PET-OMat-S (machine-learned potential) predicts that tetragonal MgZrNi2Bi2 (I-42d) has a C44 of 47.79 GPa, a Poisson's ratio from the Hill-averaged bulk and shear moduli of 0.259, a longitudinal sound velocity vl (polycrystalline) of 4.218 km s⁻¹, a vt (polycrystal) of 2.404 km s⁻¹ and a Debye temperature ΘD from the average sound velocity of 291.0 K.
DFT-r2SCAN predicts that a germanium substitutional on bismuth in beta-KP2BiSe6 (1 out of 4) has a total spin moment ms of the cell of 1 Bohr magnetons and a maximum local spin moment of 0.173 Bohr magnetons.
Measurements on Sb2Se3 (phase not stated) find a band gap of 1.2 eV (direct, approximate). BEEF-vdW predicts that Sb2Se3 (C2/m) has a calculated energy gap of 0.43 eV.
DFT (LDA) gives an indium substitutional on zirconium in monoclinic zirconium disilicide (C2/c) (1 out of 10) a N(E) within ~0.4 eV of EF of 0.299 states/eV per atom.
HSEsol gives the monoclinic NiCu4Al2 (010) surface (Cm) (d_slab = 7.1 Å) a N(E) within ~0.2 eV of EF of 0.283 states/eV per atom.
DFT-r2SCAN predicts that the (110) surface of Sn2GeSi (I-42d) (6.4 Å film, hydrogen-capped) has an IP of 4.79 eV.
DFT-HSE06 gives the (101) surface of Ta3WMo2 (P4/mmm) (6.1 Å film) a N(E) within ~0.2 eV of EF of 0.547 states/eV per atom.
DFT-PBEsol gives the tetragonal LaSc2Ni (110) surface (P4/mmm) (d_slab = 4.6 Å) a N(E) within ~0.2 eV of EF of 1.164 states/eV per atom.
DFT-PBEsol predicts that florenskyite (TiFeP) has a N(E) within ~0.4 eV of EF of 0.729 states/eV per atom.
DFT-r2SCAN gives a neutral vacancy on the titanium sublattice (site 2 of 3) in trigonal Ti2Se3 (P-31c) (40-atom supercell) a N(E) within ~0.4 eV of EF of 0.622 states/eV per atom.
WC predicts that YHfCu4 (P4/mmm) (remark: doubtful: it includes the strain energy of another functional's geometry) has a formation energy per atom of -0.16 eV/atom.
PET-OMat-S (machine-learned potential) gives neutral tantalum on the hafnium site in orthorhombic HfTa2C2 (Immm) (35-atom host supercell, chemical potentials taken from the elemental phases) a defect formation energy of 0.64 eV.